Computed values

(081) orthorhombic Ta4NbB6 surface [Cmmm, #65]; r2SCAN; work function 4.66 eV
Ti5Sn2 [C2/m]; r2SCAN; largest atomic moment 0.88 μB; magnetisation 0.00 T; size of the spin polarisation at Fermi level 0.00 %; lead of parallel spins over the best other order -7 meV per magnetic atom
monoclinic Cu2InSe3 [Cc, #9]; HSE06 (remark: without scattering by electrons; metallic, and in good metals electrons carry most of the heat; the lattice part leaves out scattering by electrons, so may be too high); lattice thermal conductivity along a at 300 K by the Boltzmann equation in HSE06 6.24 W/(m K); lattice thermal conductivity along b at 300 K by the Boltzmann equation in HSE06 5.81 W/(m K); lattice thermal conductivity along c at 300 K by the Boltzmann equation in HSE06 6.29 W/(m K); mean lattice thermal conductivity with one isotope of each element at 300 K by the Boltzmann equation in HSE06 6.13 W/(m K); lattice thermal conductivity in its best direction at 300 K by the Boltzmann equation in HSE06 6.35 W/(m K)
(101) orthorhombic thulium sesquisulfide surface [Pnma, #62]; r2SCAN+rVV10 (remark: 4f levels left out); ionization energy 6.44 eV